Calculated properties

## Si(111) with a monolayer of hydrogen (one H bound to each top Si), reaction Si-H* + Ti(NMe2)4 → Si-Ti(NMe2)3* + HNMe2 (ligand exchange on a hydrogen-ended surface), cell area 1.15 nm²
r2SCAN+rVV10 results
length of the newly formed Ti–Si bond in the product: 2.73 angstrom